Simulation summary

formula & space group & system & theory & remark & result \\
\hline
interface diffusion of Hf along the Cu(111)‖3C-SiC(111) coincidence interface (Si-terminated 3C-SiC) & - & 13:9 surface unit cells, twist angle 13.9°, in-plane strain in SiC of -1.4% and -1.4% & DFT-r2SCAN & this method missed its lab check; an idealized interface & vacancy-mediated migration barrier of substitutional Hf on Cu sites along [$\bar{1}$01], as an Hf–vacancy pair 1.32 eV; vacancy-mediated migration barrier of substitutional Hf on Cu sites along [1$\bar{2}$1], as an Hf–vacancy pair 1.32 eV \\
GaN (space group P63mc) doped with 1.2×10²¹ cm⁻³ Sn (2.78% of the N sublattice) & - & neutral dopants on a regular lattice, r2SCAN cell of the dopant-free crystal, SOC off & HSE06 on r2SCAN geometries & not checked against measurements & calculated mean energy of the second-lowest majority-spin Sn p level in the gap (above the valence band edge) 1.41 eV; calculated bottom of the second-lowest majority-spin Sn p level in the gap (above the valence band edge) 1.35 eV; calculated top of the second-lowest majority-spin Sn p level in the gap (above the valence band edge) 1.43 eV; filling of the second-lowest majority-spin Sn p level in the gap 100 %; share on Sn of the second-lowest majority-spin Sn p level in the gap 35 % \\
gaseous Mo(CF3)F5 & - & name: pentafluoro(trifluoromethyl)molybdenum & G0W0@ωB97X-D3(BJ)//ωB97X-D3(BJ) & not checked against measurements & E$_B$ of occupied level 7 (numbered from the HOMO, degenerate levels grouped) 17.0 eV; E$_B$ of occupied level 8 (numbered from the HOMO, degenerate levels grouped) 17.6 eV; E$_B$ of occupied level 9 (numbered from the HOMO, degenerate levels grouped) 18.2 eV; E$_B$ of occupied level 10 (numbered from the HOMO, degenerate levels grouped) 18.9 eV; E$_B$ of occupied level 11 (numbered from the HOMO, degenerate levels grouped) 20.5 eV; E$_B$ of occupied level 12 (numbered from the HOMO, degenerate levels grouped) 21.0 eV \\
wurtzite aluminum nitride & P6$_3$mc & complex formed by a nitrogen interstitial and boron on the aluminum site (N$_{\mathrm{i}}$–B$_{\mathrm{Al}}$), charge +2, Cs symmetry, local vibrational mode: the 2nd highest of 5 & PBEsol at r2SCAN's lattice & - & mode frequency (harmonic) 1143 cm-1 \\
adsorbed RuO$_4$ on the clean p(2×2)-reconstructed Si$_{0.5}$Ge$_{0.5}$(100) surface with buckled dimers & - & coverage 0.82 per nm², reacted: split into RuO (on Ge and Si), 2 × O (on Ge and Si) and O (on Si), 3 Ru-O bonds opened & RPBE-D3//r2SCAN+rVV10 & the same calculation in r2SCAN+rVV10 missed its lab check; one random arrangement of the alloy; other products may be lower & reaction energy for chemisorption from the gas, with reaction at the surface (negative = exothermic) -5.69 eV \\
alpha-quartz SiO2 & P3221 & Zr on Si's site next to interstitial O, net spin 2 μB at charge +2 and 1 μB at charge +1 & DFT-r2SCAN & it has rearranged away from the named sites; such energies were too low in their lab check & vertical emission energy for radiative electron capture at charge state +2 4.71 eV; vertical hole photoionization energy of the defect in charge state +2 1.89 eV \\
amorphous indium gallium oxide with an atomic In:Ga ratio of 1:1 & - & In atom (bonded to 4 O and 1 H; to 5 O without the defect; 1.84 Å from the defect) at interstitial H (charge -1; as H on metal; nearest metals Ga at 1.7 Å, In at 1.8 Å, Ga at 2.7 Å, In at 3.1 Å and Ga at 3.3 Å) & DFT-r2SCAN & such values missed their lab check, which had only other elements; a learned potential made the glass; usually not the lowest form at this charge; includes a lasting rearrangement of the glass & quadrupole coupling constant C_Q of ¹¹⁵In -268 MHz; η$_Q$ 0.73 \\
non-crystalline In–Ga–Zn oxide with [In]:[Ga]:[Zn] = 2:1:3 & - & O atom (bonded to 2 In and 2 Zn; 2.58 Å from the defect) at an O vacancy holding one H (charge -1; as H on metal; the missing O was bonded to 3 In and 1 Zn; nearest metals In at 2.0 Å, In at 2.1 Å, Zn at 2.4 Å, Zn at 3.2 Å and Zn at 3.2 Å) & HSE06 on r2SCAN geometries & such values missed their lab check; a learned potential made the glass; it may ionize in a larger cell; metals trap two of the electrons, and in HSE06 such forms are almost never as stable as charge +1; includes a lasting rearrangement of the glass & ¹⁷O quadrupolar coupling constant C_Q -3.78 MHz \\
cyclo[CH2CH2CH2CHCH] adsorbed on Al/Cu-terminated η2-CuAl(001) (axes b < c < a) & - & - & RPBE//rev-vdW-DF2 & the same calculation in rev-vdW-DF2 missed its lab check & binding energy to the surface (negative if bound) -0.38 eV; formation energy relative to CH$_4$(g) and H$_2$(g) 4.99 eV \\
(2×1)-reconstructed Si(100) surface with each dimer atom capped by a single Cl & - & etch step Cl2(g) → Cl (held as an anion, near the surface but with no covalent bond to it) + Cl (on the site's own Si and its neighbour Si), with the surface's Si-Si (the named bond) parted (the first reaction of Cl2 near the Si-Si dimer bond of (*Si)2(*SiCl)SiCl; biaxially strained by -2%), 1.14 nm² surface cell & HSE06-D3(BJ)//r2SCAN+rVV10 & its k-points omit Γ, so the gap may be too wide & calculated band gap of the thin slab before the reaction step, including surface states 1.89 eV; highest occupied orbital energy of the initial slab on the absolute vacuum scale -6.32 eV; E$_{LUMO}$ − E$_{vac}$ of the slab before reaction -4.43 eV; calculated thin-slab energy gap at the reaction saddle point, taking surface states into account 1.57 eV; calculated post-reaction thin-slab bandgap (products adsorbed, surface states included) 1.30 eV \\
hydroxylated α-Al$_2$O$_3$(0001) surface (15.3 bridging OH nm⁻²) & - & reaction O-H* + (O)2SiHCl* → (O)3SiH* + HCl (later ligand exchange; following O-H* + SiHCl3 → O-SiHCl2* + HCl and then O-H* + O-SiHCl2* → (O)2SiHCl* + HCl; the grafted Si is bonded to two O of the surface), 1.37 nm² surface cell & HSE06-D3(BJ)//r2SCAN+rVV10 & not checked against measurements & reaction energy with products at infinite separation 0.90 eV \\
cyclo[C(CH$_3$)(O)CHCCHCH]_ad + O_ad → cyclo[C(CH$_3$)(O)CHCCCH]_ad + OH_ad on the (100) surface of Rh & - & - & harmonic transition-state theory on optB88-vdW//rev-vdW-DF2 & the same calculation in rev-vdW-DF2 missed its lab check on barriers & 200 °C forward rate constant per site at unit coverages, log10(k/s⁻¹) 0.8; 300 °C forward rate constant per site at unit coverages, log10(k/s⁻¹) 2.9; 400 °C forward rate constant per site at unit coverages, log10(k/s⁻¹) 4.4; lg(k$_{rev}$/s⁻¹) at 300 °C, site-normalised, unit coverages 3.9 \\
reaction Cu(P(CH3)3)(acac)* + H* → Cu(P(CH3)3)* + Hacac* on Al/Cu-terminated θ-CuAl2(101) & - & Hacac: acetylacetone (enol), acac: acetylacetonate & rev-vdW-DF2 & this method puts whole depositions too far uphill & reaction energy for separately adsorbed reactants and products -0.15 eV \\
gaseous SeHF & - & name: fluorohydridoselenium & binary-encounter-Bethe (BEB) theory on G0W0 levels//ωB97X-D3(BJ) & not checked against measurements & electron impact energy at maximum σ$_{ion}$ 78 eV \\
a single Ta adatom at a close-packed step of Cu(100) & - & - & r2SCAN+rVV10 & the adatom is metastable, as it's lower once it enters or rearranges the surface; functionals disagree on its spin & nearest-neighbour distance to Cu at the foot of the step 2.47 Å; Bader charge at the foot of the step 0.79 e; unsigned Hirshfeld atomic spin moment at the foot of the step 1.16 μ_B \\
H$_3$PO$_4$-mediated Ge–Si bond hydrolysis in GeH(SiH$_3$)$_2$–SiH$_3$ (SiGe cluster model) in water & - & extra explicit H2O: 3, etchant: 1 mol/L, pathway: direct, no adduct & ωB97M-V/C-PCM//B3LYP-D4 & this method missed its lab check & G(reactant complex) − G(separated reactants) at 25 °C 43.6 kJ mol⁻¹; G$_{rel}$ of the product complex (25 °C, reference: infinitely separated reactants) 48.2 kJ mol⁻¹ \\